First-principles data

Within PBE+D3, Ca1 P2 Zn2 [P$\bar{3}$m1] (-0.75% biaxial strain in the (11-20) plane) is found to have an electron band mass of 0.33 m0.

L21 MnPd$_2$Ge was studied in PET-OMat-S (machine-learned potential) (remark: without LO-TO splitting), where its highest-frequency Γ mode without LO–TO splitting equals 191 cm⁻¹.

Mn2CoSb [F-43m] was studied in DFT-LDA (remark: doubtful: it includes the strain energy of another functional's geometry), where its heat of formation equals 0.11 eV per atom.

Within LDA+U, a sheet of CdSnBr6 is found to have an ionization potential (IP) of 7.21 eV.

Cd1 O3 Sn1 [Cm] was studied in DFT (PBEsol), where its volume equals 12.5 Å3/atom.

Within PET-MAD-S 1.6 (machine-learned potential), Si2 Sn1 [I$\bar{4}$m2] (-1.6% biaxial strain in the (110) plane) is found to have a strain energy of 4.246 meV atom⁻¹ and a mean in-plane stress (negative in compression) of -1.745 GPa.

Bi2RuFeO6 [Pmm2] was studied in rev-vdW-DF2 (remark: doubtful), where its mean density of states in a window of roughly ±0.2 eV centred on E$_F$ equals 0.378 states/eV per atom, its spin polarization ratio near the Fermi energy equals -61.28 % and its maximum site-projected spin moment equals 3.515 μB.

cubic perovskite PbSnO$_3$ was studied in mBJ (remark: doubtful), where its reciprocal of the direction-averaged inverse hole effective mass equals 1.671 m0.

Within DFT (PBE), HfZr2N3 [P-3m1] (+0.75% uniaxial strain along [0001]) is found to have a mean ε$_{trans}$ of -0.221 %.

C1 Na6 S1 [P$\bar{6}$m2] was studied in DFT (PBE), where its mean density of states in a window of roughly ±0.2 eV centred on E$_F$ equals 0.236 states/eV per atom.

O4 Ru1 [C2/c] (at 2 GPa) was studied in DFT-LDA, where its volume equals 12.1 Å3/atom.

Within PBE+D3(BJ), ordered TaW$_{0.5}$Mo$_{0.5}$S$_4$ [Pmm2] (+2.4% uniaxial strain along [100]) is found to have a cell parameter a of 3.310 Å, a b-axis lattice constant of 11.94 Å, a unit-cell parameter c of 5.573 Å, a mass density of 6.771 g/cc, a mean nearest-neighbour distance of 2.424 Å and a minimum first-shell distance around Ta of 2.450 Å.

Within HSE06@PBE, In2GaAlN4 [Cm] (-0.75% uniaxial strain along [100]) is found to have a calculated E$_g$ of 1.64 eV.

Mo1 S1 Se3 Ti1 [P3m1] (-1% biaxial strain in the (0001) plane) was studied in PBE+D3(BJ), where its cell parameter a equals 3.286 Å, its unit-cell parameter c equals 24.86 Å, its mass density equals 5.898 g/cc, its mean nearest-neighbour distance equals 2.489 Å, its minimum first-shell distance around Se equals 2.520 Å and its longest Se bond length in the first coordination shell equals 2.551 Å.

Within DFT (PBEsol), Fe3 Ga2 Mn3 [C2/m] (+1.6% biaxial strain in the (010) plane) is found to have a mean density of states in a window of roughly ±0.2 eV centred on E$_F$ of 0.925 states/eV per atom, a spin polarization ratio near the Fermi energy of 1.78 %, a maximum site-projected spin moment of 1.949 μB, a strain energy of 1.666 meV atom⁻¹ and a mean in-plane stress (negative in compression) of 1.255 GPa.

Within DFT-LDA, chalcopyrite AgGaS$_2$ [I$\bar{4}$2d] is found to have a calculated smallest direct gap of 0.827 eV. As measured, AgGaS2 (I-42d) has a band gap of 2.55 eV (chalcopyrite).